Computed values

Sn on Zn's site with added H near the interface of amorphous Al2O3 on ZnO(11-20), 2.3 Å into the ZnO from interface 1 | HISS (remark: one site in one model; a metastable level in HSE06; the same calculation in HSE06 missed its lab check) | E_t − E_v (+2/+1), ZnO: 2.17 eV